C$_9$H$_7$Mo$_2$N$_7$O$_6$ [No. 2]; r2SCAN+rVV10; elastic constant C$_{45}$ 5.0 GPa; elastic constant C$_{46}$ -1.7 GPa; elastic constant C$_{56}$ 3.8 GPa
MgSn(PO4)2 [C2/m]; r²SCAN; elastic constant C$_{44}$ 67.2 GPa; elastic constant C$_{55}$ 77.2 GPa; elastic constant C$_{66}$ 60.0 GPa; elastic constant C$_{15}$ 17.1 GPa; elastic constant C$_{25}$ 16.9 GPa; elastic constant C$_{35}$ 25.4 GPa
Cr$_4$HfMo [No. 216]; r²SCAN; elastic constant C$_{11}$ 315 GPa; elastic constant C$_{12}$ 198 GPa; elastic constant C$_{44}$ 83.0 GPa
La$_3$SSe$_2$ [No. 164]; r2SCAN+rVV10; elastic constant C$_{11}$ 128 GPa; elastic constant C$_{12}$ 44.8 GPa; elastic constant C$_{13}$ 66.3 GPa; elastic constant C$_{33}$ 105 GPa; elastic constant C$_{44}$ 64.3 GPa; elastic constant C$_{14}$ 32.1 GPa
La2IrPd [P21/m]; r²SCAN; elastic constant C$_{46}$ 3.3 GPa
AgLa$_2$Mg [No. 123]; r²SCAN; elastic constant C$_{11}$ 72.1 GPa; elastic constant C$_{12}$ 15.0 GPa; elastic constant C$_{13}$ 37.7 GPa; elastic constant C$_{33}$ 53.0 GPa; elastic constant C$_{44}$ 30.0 GPa; elastic constant C$_{66}$ 7.4 GPa
Rh$_4$Sc$_5$Zr [No. 123]; r²SCAN; elastic constant C$_{11}$ 194 GPa; elastic constant C$_{12}$ 96.3 GPa; elastic constant C$_{13}$ 83.6 GPa; elastic constant C$_{33}$ 166 GPa; elastic constant C$_{44}$ 53.7 GPa; elastic constant C$_{66}$ 46.4 GPa
Sc4BiSe2 [Cmcm]; r²SCAN; elastic constant C$_{11}$ 128 GPa; elastic constant C$_{12}$ 60.7 GPa; elastic constant C$_{13}$ 49.9 GPa; elastic constant C$_{22}$ 99.1 GPa; elastic constant C$_{23}$ 67.5 GPa; elastic constant C$_{33}$ 119 GPa
As$_4$Hg$_2$SiSn [No. 82]; r2SCAN+rVV10; elastic constant C$_{16}$ 0.6 GPa
AsCdGePSn [No. 1]; r²SCAN; elastic constant C$_{44}$ 31.4 GPa; elastic constant C$_{55}$ 25.2 GPa; elastic constant C$_{66}$ 43.3 GPa; elastic constant C$_{14}$ 3.5 GPa; elastic constant C$_{15}$ 1.1 GPa; elastic constant C$_{16}$ -0.9 GPa
Al$_4$Ca$_2$Cu$_3$Zn [No. 115]; r²SCAN; elastic constant C$_{11}$ 126 GPa; elastic constant C$_{12}$ 35.1 GPa; elastic constant C$_{13}$ 60.9 GPa; elastic constant C$_{33}$ 111 GPa; elastic constant C$_{44}$ 23.1 GPa; elastic constant C$_{66}$ 34.3 GPa
MgAg2Al [P4/mmm]; r²SCAN; elastic constant C$_{11}$ 112 GPa; elastic constant C$_{12}$ 80.0 GPa; elastic constant C$_{13}$ 77.8 GPa; elastic constant C$_{33}$ 100 GPa; elastic constant C$_{44}$ 67.5 GPa; elastic constant C$_{66}$ 65.7 GPa
Ba2YCu4O8 [Cmmm]; r²SCAN; elastic constant C$_{44}$ 18.0 GPa; elastic constant C$_{55}$ 83.5 GPa; elastic constant C$_{66}$ 59.2 GPa
GeScSe$_5$Sr$_2$ [No. 36]; r2SCAN+rVV10; elastic constant C$_{11}$ 110 GPa; elastic constant C$_{12}$ 28.3 GPa; elastic constant C$_{13}$ 30.9 GPa; elastic constant C$_{22}$ 64.4 GPa; elastic constant C$_{23}$ 29.9 GPa; elastic constant C$_{33}$ 60.0 GPa
Cr$_4$MnSe$_8$Zn [No. 216]; r²SCAN; elastic constant C$_{11}$ 109 GPa; elastic constant C$_{12}$ 60.1 GPa; elastic constant C$_{44}$ 40.2 GPa
MgO$_4$Ti$_2$ [No. 1]; r2SCAN+U; elastic constant C$_{11}$ 251 GPa; elastic constant C$_{12}$ 122 GPa; elastic constant C$_{13}$ 109 GPa; elastic constant C$_{22}$ 256 GPa; elastic constant C$_{23}$ 123 GPa; elastic constant C$_{33}$ 286 GPa
WMo3Te2S6 [P-6m2]; r2SCAN+rVV10; elastic constant C$_{11}$ 204 GPa; elastic constant C$_{12}$ 61.7 GPa; elastic constant C$_{13}$ 11.0 GPa; elastic constant C$_{33}$ 49.6 GPa; elastic constant C$_{44}$ 15.3 GPa
Ca$_2$HfP$_4$Sc [No. 10]; r²SCAN; elastic constant C$_{11}$ 139 GPa; elastic constant C$_{12}$ 43.3 GPa; elastic constant C$_{13}$ 58.5 GPa; elastic constant C$_{22}$ 140 GPa; elastic constant C$_{23}$ 58.7 GPa; elastic constant C$_{33}$ 130 GPa
Ca$_2$CoNbO$_6$ [No. 14]; r2SCAN+U; elastic constant C$_{46}$ -0.4 GPa
GePdY$_2$ [No. 11]; r²SCAN; elastic constant C$_{44}$ 58.6 GPa; elastic constant C$_{55}$ 37.4 GPa; elastic constant C$_{66}$ 62.5 GPa; elastic constant C$_{15}$ 9.3 GPa; elastic constant C$_{25}$ -3.9 GPa; elastic constant C$_{35}$ -9.4 GPa
Mg$_2$Nb$_2$O$_7$ [No. 2]; r²SCAN; elastic constant C$_{11}$ 179 GPa; elastic constant C$_{12}$ 48.1 GPa; elastic constant C$_{13}$ 52.4 GPa; elastic constant C$_{22}$ 154 GPa; elastic constant C$_{23}$ 46.2 GPa; elastic constant C$_{33}$ 153 GPa
C$_6$H$_{16}$BrN [No. 4]; r2SCAN+rVV10; elastic constant C$_{11}$ 20.0 GPa; elastic constant C$_{12}$ 6.7 GPa; elastic constant C$_{13}$ 7.2 GPa; elastic constant C$_{22}$ 20.0 GPa; elastic constant C$_{23}$ 6.0 GPa; elastic constant C$_{33}$ 20.8 GPa
BaSrCdSb2 [Cmc21]; r2SCAN+rVV10; elastic constant C$_{44}$ 15.4 GPa; elastic constant C$_{55}$ 26.4 GPa; elastic constant C$_{66}$ 35.2 GPa
Ag$_4$Ti [No. 87]; r²SCAN; elastic constant C$_{16}$ -12.2 GPa